Crystal  Case  Theory  Remark  Baseline mean ICOHP per surviving Ag–Ag back bond, prior to modification, surface Ag that goes on to bond 3 added F [eV]  Average back-bond ICOHP to Ag after surface modification (unbroken bonds, surface Ag with 3 added F) [eV]
Ag(111) slab, initially bare, with F surface coverage of 20.8 atoms per square nanometre  A = 0.86 nm² per surface cell  r2SCAN+rVV10  a rebuilt layer, which a real surface needn't reach; from a provisional projection  -0.60  -0.58